Simulation summary

We ran r2SCAN+rVV10 on orthorhombic La2AuIn3 (space group Pmm2) (remark: the magnetic order is undecided) and found that its site magnetic moment (max.) is 0.10 μB, its net magnetization is 0.03 T and its absolute DOS spin polarization at EF is 8 %.